Simulation summary

Crystal & Space group & Case & measured & Theory & Remark & Result \\
\hline
ordered AlP$_{0.25}$As$_{0.75}$ & Cm & neutral P$_{As}$ (site 2 of 4), 32-atom cell & - & DFT (PBE) & doubtful & computed widest gap near the Fermi level 1.365 eV \\
Ti$_4$TaNbMoAl$_9$ & Pmmm & - & - & DFT (PBE) & doubtful: it includes the strain energy of another functional's geometry & energy of mixing from Ti4TaNb2Al9 and Ti4TaMo2Al9 in the Pmmm structure -9.977 meV/atom \\
theta-alumina & - & - & band gap 7.4 eV (θ) & PBE0@PBE & - & computed band gap 7.1 eV \\
InGaAlN$_3$ & Cm & - & - & DFT (PBEsol) & - & volume 12 Å³/atom \\
boron nitride & P-6m2 & ultrathin sheet, 1 layer & - & rev-vdW-DF2 & - & ionization energy 6.0 eV \\
SnPbSi$_2$Ge$_4$ & Fmm2 & - & - & LAK & doubtful: it includes the strain energy of another functional's geometry & energy of mixing from SnSiGe2 and PbSiGe2 in the Pmm2 structure 1.795 meV/atom \\
ordered Ga$_{0.8}$Al$_{0.2}$P & I-4m2 & - & - & DFT-LDA & doubtful: it includes the strain energy of another functional's geometry & energy of formation -0.4 eV/atom \\
MgGeN2 & P3m1 & under -0.5% of biaxial strain in the (0001) plane (on the ordered crystal's own axes) & - & HSE06 hybrid DFT & - & computed gap between filled and empty levels 1.310 eV \\
BaScO$_2$I(100) surface & Cmcm & 6.0 Å film & - & HSEsol & - & computed smallest direct gap 3.510 eV \\
ordered GaTe$_{0.5}$S$_{0.5}$ & R3m & - & - & PET-OMat-S+D3(BJ) (machine-learned potential) & - & lowest optical phonon at the zone centre (negative if imaginary) 53.79 cm⁻¹ \\
NbO & Pm-3m & neutral O vacancy, 24-atom cell, O-rich & - & r²SCAN+rVV10 & doubtful: it includes the strain energy of another functional's geometry & defect formation energy 6.0 eV \\
3C-SiC & F-43m & (110) surface, 12.3 Å film, hydrogen-capped & - & HSE06@PBE & - & electron affinity 2.9 eV \\
aluminum arsenide & - & (110)-cut slab, about 14 Å thick, with N for the outermost As & - & PBEsol+D3(BJ) & - & work function 4.7 eV \\
In$_3$P$_2$Sb(010) surface & Imm2 & 12.9 Å film & - & HSE06 hybrid DFT & - & computed band gap 1.1 eV \\
rutile hafnium oxide(001) surface & - & 4.8 Å film & - & r2SCAN meta-GGA & - & ionization energy 4.9 eV \\
Cs2S3 & Cmc21 & (100) surface, 7.6 Å film & - & DFT (PBE) & - & ionization energy 3.8 eV \\